Simulation summary

With rev-vdW-DF2, we obtain for the band of the C-H stretch of CH bonded to two C and W (the highest in wavenumber of 3 such; 2 modes per cell) at the reacting site after the step aniline → NHPh* + H* (aniline dissociates at a bond to H) on clean W(110) (cell covering 1.1 square nanometres) (remark: such values missed their lab check in r2SCAN+rVV10; the product may have lower forms) a harmonic wavenumber (intensity-weighted mean) of 3070 cm-1.

Calculations on substitutional vanadium on the Dy site in bixbyite Dy2O3 (24d site, 6-fold O coordination, mean distance 2.28 Å) with r²SCAN with HSE06 band edges (remark: less sure for a partly filled d or f shell; the host's gap may be too narrow; this method missed its lab check) yield a transition level above valence band (+2/+1) of 2.27 eV, a transition level below conduction band (+2/+1) of 3.18 eV, a transition level above valence band (+1/0) of 2.94 eV, a transition level below conduction band (+1/0) of 2.52 eV, a transition level above valence band (0/-1) of 4.38 eV and a transition level below conduction band (0/-1) of 1.08 eV.

Calculations on a Zn atom (bonded to 4 O; to 5 O without the defect; 3.81 Å from the defect) at interstitial H (charge +1; as a hydroxyl; nearest metals Zn at 2.2 Å, In at 2.6 Å, In at 2.7 Å, In at 2.7 Å and In at 2.9 Å) in In-Zn-O in the amorphous phase (In:Zn at. ratio 1:1) with r²SCAN (remark: not checked against measurements; a learned potential made the glass; without the cell's charged background, about 0.2 eV higher per unit of positive charge; with the core hole its sign may differ) yield an initial-state Zn 1s binding-energy shift (relative to its element's mean in the defect-free film) of 0.32 eV and an initial-state Zn 1s binding-energy shift (relative to the same atom without the defect) of 0.17 eV.

With HSE06 (partly with r²SCAN force constants) + T-matrix and Boltzmann transport, we obtain for interstitial C in zinc-blende GaP (1 × 10²⁰ cm⁻³ defects in the +1 charge state, 1 unpaired electron each, excluding scattering by free carriers) (remark: the same calculation in r2SCAN missed its lab check on dopants that give free carriers; the defect's scattering is probably a little low; leaves out scattering by the defect's spin or reorientation; from a small supercell, whose images affect the defect strongly) a lattice thermal conductivity at 300 K (free paths limited by boundaries to 20 nm) of 6.27 W/(m K), a lattice thermal conductivity at 300 K (free paths limited by boundaries to 100 nm) of 12.5 W/(m K) and a lattice thermal conductivity at 300 K (free paths limited by boundaries to 1000 nm) of 21.8 W/(m K).

Calculations on an O atom (bonded to 1 In and 3 Zn; 3.45 Å from the defect) at interstitial H (charge -1; as a hydroxyl; nearest metals Zn at 2.5 Å, Zn at 2.6 Å, Zn at 2.6 Å, In at 2.7 Å and In at 2.7 Å) in In-Zn-O in the amorphous phase (In:Zn at. ratio 1:2) with LAK on r²SCAN geometries (remark: such values missed their lab check; a learned potential made the glass; it may ionize in a larger cell; metals trap two of the electrons, and in HSE06 such forms are almost never as stable as charge +1; includes a lasting rearrangement of the glass) yield a quadrupole coupling C_Q of ¹⁷O of 3.54 MHz.

With rev-vdW-DF2, we obtain for Sc_Pd in Pd(111) (site depth 4.5 Å) a height of Sc above the clean surface's top atoms of -4.47 Å, a displacement of Sc from the lattice site of 0.03 Å, a distance from Sc to the nearest Pd of 2.75 Å, a Bader charge of Sc of 1.54 e and a largest displacement of a host atom of 0.05 Å.

With r²SCAN+rVV10, we obtain for the etch step Cl2(g) → Cl (on a further Ge) + Cl (on a further Ge), with the surface's Ge-Ge and Ge-Ge parted, and Ge-F formed (the first reaction of Cl2 near the Ge-Ge back bond of (*Ge)GeF3; once the site has reacted with 2 F2) on Ge(111) with one F bonded to every outermost Ge atom (simulation cell with a 1.25 nm² cross-section parallel to the surface) (remark: this method missed its lab check on barriers; a ligand bridges two atoms, which the equation doesn't show; an adsorbed atom starts beneath the surface; another bond may react more easily) a reverse barrier of 1.87 eV.

With optB86b-vdW on r²SCAN geometries, we obtain for vacancy-mediated Ni diffusion in Nb4N3 [I4/mmm, no. 139] (Nb-site substitutional–vacancy pair, vacancy also on the Nb site) (remark: not checked against measurements) a solute-vacancy binding energy (positive if they attract) of 0.43 eV.

Calculations on monolayer SnSe2 on a polar monolayer of α-In2Se3-type Ga2Se3 (1×1 on 1×1 cells, the polar layer strained to fit, as the polar layer's dipole switches from away from SnSe2 to toward it) with rev-vdW-DF2 (remark: not checked against measurements; rough, as the gap is nearly or fully closed; sensitive to the choice of valence shells) yield a change in energy of 1.21 meV/Å².

Calculations on the surface reaction Si3H8(ad) → SiH3SiH2(ad) + SiH3(ad) on Si-terminated NbSi2(10-12) after deposition of 13.7 Si atoms/nm² (1.53 nm² of surface per periodic cell) with r²SCAN+rVV10//rev-vdW-DF2 (remark: the same calculation in rev-vdW-DF2 missed its lab check on clean surfaces' barriers; the layer has a lower arrangement that the search missed) yield an activation barrier from the adsorbed reactant of 0.83 eV, a reverse activation barrier from the separately adsorbed products of 2.09 eV and an energy of the transition state relative to the gas-phase reactant of 0.28 eV.

Calculations on layered hexagonal (held flat) AlN with Zn on 16.7% of the cation sites and Ti on 16.7% of the cation sites (clamped to the wurtzite phase's (0001) plane at -2% biaxial strain, one quasi-random Al32Zn8Ti8N48 cell) with r²SCAN+rVV10 (remark: not checked against measurements) yield an energy relative to the wurtzite film of 480.5 meV per formula unit.

With harmonic transition-state theory on r²SCAN+rVV10//rev-vdW-DF2, we obtain for the reaction Rh(C2H4)(Cp)* → Rh(C2H4)* + (Cp)* on Rh(111) (remark: the same calculation in rev-vdW-DF2 missed its lab check on barriers; an adsorbate's ring lies on the surface, and has nearly left its metal; DFT didn't follow the whole path; the slab's lower magnetic state isn't used) a log10 of the forward rate constant in s⁻¹ (200 °C) of 11.9, a log10 of the forward rate constant in s⁻¹ (300 °C) of 12.1 and a log10 of the forward rate constant in s⁻¹ (400 °C) of 12.2.

With LAK on r²SCAN geometries, we obtain for an In atom (bonded to 6 O; 2.69 Å from the defect) at interstitial H (charge -1; as a hydroxyl; nearest metals Zn at 2.6 Å, Ga at 2.7 Å, In at 2.7 Å, In at 2.7 Å and Zn at 3.1 Å) in amorphous oxide with a metal composition of In:Ga:Zn = 2:1:1 (remark: such values missed their lab check, which had only other elements; a learned potential made the glass; it may ionize in a larger cell; metals trap two of the electrons, and in HSE06 such forms are almost never as stable as charge +1) a quadrupole coupling C_Q of ¹¹⁵In of 200 MHz.

With PBEsol on r²SCAN geometries, we obtain for Nb at an Cu site in a-Cu50Ta50 (average over sites) (remark: not checked against measurements; a learned potential made the glass; only 1 site gave a value; sites were chosen for an easy hop of the host's atom) a binding energy to a neighbouring Cu vacancy (positive if they attract) of -0.15 eV and a barrier to hop into a neighbouring Cu vacancy of 0.61 eV.

With HSE06, we obtain for N on O's site next to Si on Ga's site in InGaZnO4 [P2/m] (with its cations ordered, on the O site with 2 Ga + 2 Zn neighbours at a mean 2.03 Å, net spin 1 μB at charge +3 and 0 μB at charge +2) (remark: the pair isn't bound at some charges; such energies were too low in their lab check) a vertical emission energy if radiative (electron capture at charge +3) of 0.64 eV and a vertical photoionization energy (hole release from charge +3) of 2.38 eV.

Calculations on the gas-phase reaction BBrI2 + HI → BI3 + HBr with transition-state theory with Eckart tunneling on PBE0-D3(BJ)//ωB97X-D3(BJ) (remark: the same calculation in ωB97M-V missed its lab check on rates) yield a log10 of the rate constant in cm³ molecule⁻¹ s⁻¹ (100 °C, high-pressure limit) of -23.4, a log10 of the rate constant in cm³ molecule⁻¹ s⁻¹ (200 °C, high-pressure limit) of -21.3, a log10 of the rate constant in cm³ molecule⁻¹ s⁻¹ (300 °C, high-pressure limit) of -20.0 and a log10 of the rate constant in cm³ molecule⁻¹ s⁻¹ (400 °C, high-pressure limit) of -19.0.

Calculations on Se substituted for the threefold N of a dangling bond backed by two Si and one Ga, near the interface of Si3N4 with the polar faces of Al0.25Ga0.75N (1.3 Å into the a-Si3N4 layer from interface 1 with the (0001) metal face of Al0.25Ga0.75N) with TASK (remark: one site in one model; one charge is only metastable; the glass itself may hold the carrier; the same calculation in HSE06 missed its lab check) yield a transition level above valence band of Al0.25Ga0.75N (+1/0) of 0.58 eV.

With HSE06, we obtain for P occupying a lattice site of Si with additional H near the interface between a film of HfO2 and its Si(001) substrate (depth 0.4 Å in the Si, upper (001) face against HfO2, interface 1) (remark: one site in one model; the passivant doesn't stay bonded at the defect; this method missed its lab check) an isotropic P-31 hyperfine coupling of the atom with the most spin (charge state +1) of 28.8 MHz.

With PBEsol ΔSCF on r²SCAN+rVV10 geometries, we obtain for an N atom (bonded to 2 C and Si) of intact adsorbed SiH(NMe2)3 on bare monoclinic-phase HfO2 (-111) substrate (surface coverage 0.76 nm⁻²) (remark: its lab check passed, but had no case like this) a core-level N 1s binding energy (from the vacuum level of the adsorbate-free surface, calibrated to one measured line) of 403.54 eV.

Calculations on Be-Si co-doped h-BN-like GaN (16.7% Be, 16.7% Si of cation sites), constrained to be planar (zero external stress, random alloy modelled by one Ga32Be8Si8N48 SQS) with HSE06 on r²SCAN+rVV10 geometries (remark: not checked against measurements) yield a highest filled level relative to the wurtzite phase's (aligned at the anions) of 0.45 eV and a lowest empty level relative to the wurtzite phase's (aligned at the anions) of -0.17 eV.

Calculations on a Hf atom (in C6H17HfN3; bonded to 3 N, and to 2 N of the surface) of reacted Hf(NMe2)4 (split into C6H17HfN3 (on N and Si), H (on N) and C2H6N (on Si)) on bare β-Si3N4(10-10) (coverage 0.76 per nm²) with r²SCAN ΔSCF on r²SCAN+rVV10 geometries (remark: its lab check passed, but had no case like this; its calibration, in a metal, may not carry over; other products may be lower; less sure, as electrons probably drifted into a level that the hole pulls down; less sure for a transition metal in a compound) yield a core-level Hf 4f7/2 binding energy (from the vacuum level of the adsorbate-free surface, calibrated to one measured line) of 22.08 eV.

Calculations on the step MoF6* + Al* → MoF5* + AlF* on Mo(110) with a preadsorbed Al coverage of 14.3 nm⁻² (1.12 nm² of surface per periodic cell) with optB88-vdW//rev-vdW-DF2 (remark: the same calculation in rev-vdW-DF2 missed its lab check on clean surfaces' barriers; an adsorbed state may be short-lived; the path may rise further; only an estimate, as no saddle converged) yield an activation barrier from the separately adsorbed reactants of 0.36 eV.

Calculations on substitutional Pd on the Al site in alpha-Al2O3 [R-3c, no. 167] (charge 0, spin 1/2, about C1 symmetry, nucleus: O with 4 Al at 1.85 to 1.98 Å, 4.7 Å from the atom with the most spin) with r²SCAN on HSE06 geometries yield a quadrupole coupling eQVzz/h of ¹⁷O of 2.68 MHz and a net spin on the atom (in its Voronoi cell) of 0.009 electrons.

Calculations on a C atom (in C2H6N; bonded to 3 H and N; one of 2 alike) of the adsorbed product of the step Ta(NMe2)5 → Ta(NMe2)4* + NMe2* on bare anatase TiO2(101) (coverage 0.86 per nm²) with PBEsol ΔSCF on r²SCAN+rVV10 geometries (remark: not checked against measurements; the product may have lower forms) yield a core-level C 1s binding-energy shift (relative to C bonded to 3 H and N in gaseous Ta(NMe2)5) of -0.04 eV.

Calculations on a single Ni adatom on the Ir(110) surface with r²SCAN+rVV10 (remark: this method missed its lab check on metal adatoms; the program warned about an electronic state; the slab's magnetism may be an artefact) yield an adsorption energy from the free atom (negative if bound) of -4.912 eV.

With LDA + Kubo-Greenwood on PBEsol geometries, we obtain for Si randomly substituted for Al in RuAl [Pm-3m, no. 221] (25.0 defects per 100 lattice sites, i.e. 50% of the Al sublattice, static lattice, directionally averaged) a residual resistivity of 8.2 μΩ cm and a residual resistivity per defect concentration of 0.33 μΩ cm per % of sites.

With RPBE//rev-vdW-DF2, we obtain for Al(C2H5)Br2 adsorbed on Al-terminated D023-ZrAl3(110) (remark: the same calculation in rev-vdW-DF2 missed its lab check on binding energies) a harmonic free energy of adsorption at 10 Pa (200 °C) of 0.29 eV, a harmonic free energy of adsorption at 10 Pa (300 °C) of 0.56 eV and a harmonic free energy of adsorption at 10 Pa (400 °C) of 0.84 eV.

Calculations on a Si dangling bond (backed by three Si) near the interface of HfSiO4 on Si(001) (0.5 Å into the Si from interface 2, the lower (001) face of Si against HfSiO4, total charge 0, reaction: Si-H → H in one of that atom's back bonds) with HSE06 + transition-state theory with a kT/h prefactor (remark: one path at one site in one model; this method missed its lab check) yield a log10 of the zero-point-corrected forward rate per second (at 125 °C) of -7.6 and a log10 of the zero-point-corrected forward rate per second (at 400 °C) of 1.0.

With r²SCAN, we obtain for an O atom (bonded to 2 Ga and 1 Zn; 3.54 Å from the defect) at an O vacancy with one H 3.9 Å away (charge -1; as H on metal; the missing O was bonded to 3 Ga; the metals nearest to the vacant site are Ga at 1.3 Å, Ga at 1.5 Å, Zn at 1.8 Å, Zn at 3.2 Å and Zn at 3.3 Å) in Ga-Zn-O in the amorphous phase (Ga:Zn at. ratio 1:1) (remark: not checked against measurements; a learned potential made the glass; metals trap two of the electrons; without the cell's charged background, about 0.2 eV higher per unit of positive charge; with the core hole its sign may differ) an initial-state O 1s binding-energy shift (relative to its element's mean in the defect-free film) of -0.20 eV and an initial-state O 1s binding-energy shift (relative to the same atom without the defect) of -0.12 eV.

Calculations on the removal of one surface atom as TiF4(g) on bare TiO2-terminated tetragonal SrTiO3(001) after adsorption of 14.9 HF per nm² (simulation cell with a 1.21 nm² cross-section parallel to the surface) with rev-vdW-DF2//r²SCAN+rVV10 (remark: not checked against measurements; a rebuilt layer, which a real surface needn't reach; an upper bound) yield a removal energy (at the easiest site found, with any ligands taken from the surface) of 2.92 eV.

Calculations on the aqueous cleavage of the Si-O bond of Si(GeH3)3-OH (a cluster model of SiGe) by HF (3 further explicit waters, etchant at 1 mol/L, associative path) with LC-ωPBE-D3(BJ)/SMD//B3LYP-D4 (remark: this method missed its lab check; the change with temperature is unreliable) yield a log10 of the Eyring rate per bond in s⁻¹ (80 °C, 1 mol/L of etchant) of 1.5.

With DD-r²SCAN, we obtain for the complex formed by a C vacancy and interstitial H in 4H-SiC (at the k site of the C sublattice, magnetization 1 μB (charge state +2) and 0 μB (charge state +1), metastable geometry in charge state +2) (remark: one charge is never the lowest (negative U); such barriers missed their lab check, and real ones can be far lower) a Marcus capture barrier (electron capture at charge +2) of 0.94 eV, a classical capture barrier from the configuration-coordinate curves (hole capture at charge +1) of 0.00 eV and a Marcus capture barrier (hole capture at charge +1) of 0.00 eV.